Simulation summary

C4H10F4GeS2 in P21/c (at 6 GPa) was studied in HSE06+D3(BJ) (remark: without LO-TO splitting), where its ω_max(Γ) equals 3259 cm^-1.
Al4CoRu2 in P4/mmm, #123 was studied in MACE-MPA-0 (machine-learned potential) (remark: without LO-TO splitting), where its ω_max(Γ) equals 355 cm^-1.
Within MACE-MPA-0 (machine-learned potential), Hf3Fe2Cu in P4/mmm (remark: without LO-TO splitting) is found to have an ω_max(Γ) of 190 cm^-1.
Within MACE-MPA-0 (machine-learned potential), Ba4I2OPt in P2/m, #10 (remark: without LO-TO splitting) is found to have an ω_max(Γ) of 171 cm^-1.